{"formula": "α-titanium nitride bromide", "sg": "Pmmn", "xc": "r2SCAN+rVV10", "hole mass along the a-axis [mₑ]": 0.21, "hole effective mass along the b axis [mₑ]": 0.35}
{"formula": "BaGa2Sb2", "sg": "Pnma", "xc": "r2SCAN+rVV10", "hole effective mass along the b axis [mₑ]": 0.26, "hole mass along the a-axis [mₑ]": 0.55, "effective mass of holes in the c direction [mₑ]": 1.1}
{"formula": "CaBe2N2", "sg": "I4/mcm", "xc": "DFT-r2SCAN", "m_h (∥ ab) [mₑ]": 1.8, "effective mass of holes in the c direction [mₑ]": 8.0}
{"formula": "Cs3YF6", "sg": "P21/c", "xc": "DFT-r2SCAN", "hole effective mass along the b axis [mₑ]": 16, "m_h* (3° from c*) [mₑ]": 20, "effective mass of holes at 3° to the a-axis [mₑ]": 31}
{"formula": "Sr4SeS3", "sg": "C2/m", "xc": "r2SCAN+rVV10", "hole effective mass along the b axis [mₑ]": 0.72, "hole effective mass along a direction 2° from [10−1] [mₑ]": 0.95, "m_h* (24° from c*) [mₑ]": 1.2}
{"formula": "Mg2FeAsO6", "sg": "R3", "xc": "r2SCAN+U", "m_h (∥ ab) [mₑ]": 6.2, "effective mass of holes in the c direction [mₑ]": 5.5}
{"formula": "K3Sr2RhO6", "sg": "C2/m", "xc": "DFT-r2SCAN", "hole effective mass along the b axis [mₑ]": 5.9, "m_h* (8° from a*) [mₑ]": 14}
{"formula": "Na3Sr2NpS6", "sg": "C2/m", "xc": "r2SCAN+rVV10", "hole mass along the a-axis [mₑ]": 3.5, "hole effective mass along the b axis [mₑ]": 20, "hole effective mass perpendicular to the ab plane [mₑ]": 22}
{"formula": "Cs4RbBr5", "sg": "I4/mmm", "xc": "r2SCAN+rVV10", "m_h (∥ ab) [mₑ]": 3.8, "effective mass of holes in the c direction [mₑ]": 4.8}
{"formula": "GaSiTe3", "sg": "C2/m", "xc": "r2SCAN+rVV10", "hole effective mass along the b axis [mₑ]": 0.25, "hole effective mass along a* [mₑ]": 6.8, "effective mass of holes in the c direction [mₑ]": 15}
{"formula": "Cs2PtHgH6", "sg": "P-3m1", "xc": "DFT-r2SCAN", "m_h (∥ ab) [mₑ]": 3.8, "effective mass of holes in the c direction [mₑ]": 0.46}
{"formula": "Sr2YGaS5", "sg": "Cmc21", "xc": "DFT-r2SCAN", "hole effective mass along the b axis [mₑ]": 0.54, "hole mass along the a-axis [mₑ]": 2.5, "effective mass of holes in the c direction [mₑ]": 3.1}